DFT results

r²SCAN on r²SCAN+rVV10 geometries gives an F atom (bonded to Mo) of intact adsorbed MoF6 on bare RuAl(110) (coverage 1.00 per nm²) (remark: partly dissociated, with a bond stretched by over 18%; at best metastable, as a reacted form is lower) a ground-state q_Bader(F) of -0.57 e, a Bader charge of F with the core hole (hole charge included) of 0.02 e and a ΔN_Bader of the adsorbate (core-hole state minus ground state, overestimates charge transfer) of 0.82.
r²SCAN ΔSCF predicts that an In atom (with a share of the trapped electrons; neighbours O at 2.03, 2.23, 2.25, 2.25 and 2.30 Å; nearest metal Zn at 2.79 Å; 2.03 Å from the defect) at an O vacancy (charge 0; the missing O was bonded to 3 In and 1 Zn; nearest metals Zn at 1.6 Å, In at 2.0 Å, In at 2.2 Å, In at 2.4 Å and In at 3.6 Å) in amorphous In-Ga-Zn oxide (In:Ga:Zn = 5:1:3) (remark: not checked against measurements; a learned potential made the glass; it may ionize in a larger cell) has an indium 3d core-level binding energy minus its mean value in the film without defects of -0.69 eV.
DFT (r2SCAN) predicts that Al2O3 in R-3c (corundum phase, relaxed shear deformation on the (0001) plane in the [2-1-10] direction) has a d(Al–O) of the most stretched bond at shear strain γ = 17.5% of 2.371 Å, a d(Al–O) of the most stretched bond at shear strain γ = 19.2% of 2.429 Å and a d(Al–O) of the most stretched bond at shear strain γ = 21% of 2.034 Å.
DD-r²SCAN gives Sr on Ga's site in wurtzite GaN in P63mc (net spin 1 μB at charge 0 and 0 μB at charge -1) (remark: such barriers missed their lab check, and real ones can be far lower) a classical barrier for electron capture at charge state 0 (configuration-coordinate diagram) of 1.38 eV, a Marcus barrier for electron capture in charge state 0 of 1.51 eV and an E_b (Marcus), hole capture, q = -1 of 0.06 eV.
rev-vdW-DF2 predicts that the CHCHCHCHCHCC + O → CCHCHCHCHCC + OH reaction with all species adsorbed on Mo(110) (remark: this method missed its lab check) has a barrier height from the separately adsorbed reactants of 1.52 eV.
ωB97M-V//ωB97X-D3(BJ) predicts that the gas-phase ion-pair dissociation e⁻ + InHBr2 → InBr2⁺ + H⁻ + e⁻ (remark: not checked against measurements) has a thermochemical threshold E_th(0 K) of 9.85 eV.
scalar-relativistic r²SCAN predicts that an isolated pair of neutral K and Ag atoms (lowest electronic state found) has a relative energy E_rel of the second-lowest vs. the lowest electronic configuration found at 0.35 Å of 0.28 eV, a relative energy E_rel of the second-lowest vs. the lowest electronic configuration found at 0.5 Å of 0.04 eV and a relative energy E_rel of the second-lowest vs. the lowest electronic configuration found at 0.6 Å of 0.18 eV.
RPBE//rev-vdW-DF2 gives AlH(dmap) adsorbed on Al/Ni-terminated NiAl(110) (dmap: 1-dimethylamino-2-propoxide) (remark: the same calculation in rev-vdW-DF2 missed its lab check) a formation energy with Al(s), CH4(g), H2O(g), NH3(g) and H2(g) as reference species of 4.12 eV.
r²SCAN+rVV10 predicts that a slab model of the tetragonal Hf0.5Zr0.5O2 (110) surface (P42/nmc, free-standing, 6 cation layers) (indexed on a 3.6 × 3.6 × 5.2 Å cell, Hf and Zr in alternate planes, 2×1 cell, bare, held to its symmetry) (remark: this method missed its lab check; keeps its phase only while its symmetry is held) has a surface relaxation of the metal-layer spacing d_1,2 compared with the bulk crystal (first layer outermost, mean of both surfaces) of 2.4 %, a surface relaxation of the metal-layer spacing d_2,3 compared with the bulk crystal (first layer outermost, mean of both surfaces) of 1.1 % and a surface relaxation of the metal-layer spacing d_3,4 compared with the bulk crystal (first layer outermost, mean of both surfaces) of 0.7 %.
r²SCAN on r²SCAN+rVV10 geometries predicts that a surface Ge atom (bonded to 3 Si, and to Al of the adsorbate; 0.3 Å below the adsorbate-free surface's top heavy atom) beside reacted AlMe3 (split into C2H6Al (on Ge and Si) and CH3 (on Si)) on uncovered (100) face of Si0.5Ge0.5, reconstructed into asymmetric dimers with primitive (2×2) periodicity (coverage 0.82 × 10¹⁴ cm⁻²) (remark: one random arrangement of the alloy; other products may be lower) has a ground-state q_Bader(Ge) of -0.78 e and a Bader charge of Ge with the core hole (hole charge included) of -1.20 e.
r²SCAN on HSE06 geometries predicts that the V_O defect in rutile SnO2 in P42/mnm (charge +1, spin 1/2, about C2v symmetry, nucleus: Sn with 6 O at 2.05 to 2.12 Å, 3.71 Å from the atom with the most spin) (remark: the isotropic part lacks core polarization) has an isotropic ¹¹⁹Sn hyperfine coupling constant A_iso of -644 MHz and an A_dip(¹¹⁹Sn) (A∥ = A_iso + 2A_dip) of -12.0 MHz.
r²SCAN+rVV10 gives wurtzite AlN with 33.3% Sb on the cation sublattice (fully relaxed, single Al32Sb16N48 SQS) (remark: the gap is narrow, which makes responses unsure) a c-axis longitudinal acoustic velocity with piezoelectric stiffening of 7.39 km s⁻¹.